Computed values

Within rev-vdW-DF2, an ordered monolayer of the carboxylic acid C12H24O3 (R-COOH → RCOO* + ½ H2, R = 11-hydroxyundecyl) on bare Ir(111) (3.93 molecules per nm², 1 per cell) (remark: not checked against measurements) is found to have a work function of the bare surface of 5.78 eV.